DFT results

## Ba$_{3}$Pd$_{7}$Ag$_{2}$ (space group R$\bar{3}$m)
DFT-r2SCAN results
average partial charge on barium by Bader partitioning: 1.23 e
average partial charge on palladium by Bader partitioning: -0.50 e
average partial charge on silver by Bader partitioning: -0.10 e

## In$_{4}$As$_{3}$P (space group P$\bar{4}$3m)
GW (G₀W₀@r2SCAN) results
calculated direct gap E$_{g}$^dir: 0.59 eV
QP renormalization factor Z$_{VBM}$: 0.73
quasiparticle renormalization factor Z at the CBM: 0.76
calculated fundamental gap including spin–orbit effects: 0.50 eV
calculated direct band gap with SOC: 0.50 eV

## TiTa4W (space group C2/m)
DFT-r2SCAN results
ratio of absorption cross-section to particle volume for a small sphere suspended in water at wavelengths of 400 to 700 nm: 16 μm²/μm³
ratio of absorption cross-section to particle volume for a small sphere suspended in water at wavelengths of 700 to 1350 nm: 4.6 μm²/μm³

## Er$_{2}$Ni$_{12}$P$_{7}$ (space group P$\bar{6}$)
DFT-r2SCAN results
number of electrons in occupied 5d states per Er atom: 2.5
number of electrons in occupied 3d states per Ni atom: 8.8
normalized first moment of the occupied Ni 3d projected density of states about E$_{F}$: -2.50 eV
number of electrons in occupied 3p states per P atom: 3.8
normalized first moment of the occupied P 3p projected density of states about E$_{F}$: -5.45 eV

## BaCu$_{2}$Ge$_{2}$O$_{7}$ (space group Pnma)
DFT-r2SCAN results
net magnetization: 0.00 μB per atom

## CuZnW2O8 (space group P1)
r2SCAN shifted to the HSE06 gap results
direct absorption edge (α = 1 μm⁻¹): 3.72 eV
calculated E$_{onset}$ − E$_{g}$: 0.12 eV
direct absorption edge (α = 10 μm⁻¹): 3.81 eV
α$_{direct}$ at λ = 589 nm: 0.00 per μm
ideal PCE at 0.5 μm absorber thickness (direct transitions only): 0.4 %

## LiMnCl$_{4}$ (space group P$\bar{1}$)
r2SCAN+U+rVV10 results
nearest-neighbour bond length d(Mn–Cl): 2.29 Å
nearest-neighbour bond length d(Li–Cl): 2.48 Å

## C$_{20}$H$_{24}$CoN$_{14}$O$_{4}$ (space group P$\bar{1}$)
r2SCAN+rVV10 results
C$_{24}$: 0.3 GPa
C$_{25}$: 10.0 GPa
C$_{26}$: 3.1 GPa
C$_{34}$: 3.7 GPa
C$_{35}$: 17.0 GPa
C$_{36}$: -0.3 GPa